monoclinic hafnia [P2<sub>1</sub>/c, #14], Cu<sub>i</sub>–C<sub>O</sub> center by HSE06 hybrid DFT (remark: C_O–Cu_i(+5) may not be converged; a level of C_O–Cu_i may be missing) → total magnetization for charge state q = +5 0 μB